First-principles data

Crystal & Space group & Method & Mixing enthalpy with respect to Pbam Ta2O5 and Pbam Nb2O5 [meV per atom] \\
\hline
TaNb3O10 & Pm & MACE-MPA-0 (machine-learned potential) & 0.290 \\